Computed values

Q: What does rev-vdW-DF2 give for monoclinic GeAs (space group C2/m, #12)?
A: The net moment is 0.0 μB per atom.

As measured, NaAlO2 (β, Pna21) has a density of 2.693 g/cm³.
Task: estimate the DFT (r2SCAN) result for NaAlO2 (space group P41212).
Answer: density 2.75 g/cm³ and energy above competing phases -103 meV/atom

Q: What does DFT (r2SCAN) give for Bi4Ga5Rh3O18 (space group P2)?
A: The net moment is 0.0 μB per atom.

Q: What does DFT (r2SCAN) give for the (0 2 1) surface plane of Ga2NiSc (space group Cmcm, #63) (NSP calculation)?
A: The surface energy is 1.6 J/m².